First-principles data

We ran r2SCAN on ScMn2Fe4Ga6 [Immm, No. 71] and found that its net magnetic moment μ is 1.00 μB per atom.
When NdCdAsO [P4/nmm, No. 129] is calculated with PBE, the mass per unit volume is 7.03 g/cm³ and the energy relative to competing phases is -10 meV per atom.